Computed values

| formula | symmetry | method | imaginary part of the interband dielectric function at 3 eV | imaginary part of the interband dielectric function at 5 eV |
|---|---|---|---|---|
| Zr4Ru3Cu | Pmmm, No. 47 | DFT-r2SCAN | 17 | 14 |
| CuMn2O6 | P-31m | r2SCAN+U+rVV10 | 5.3 | 4.3 |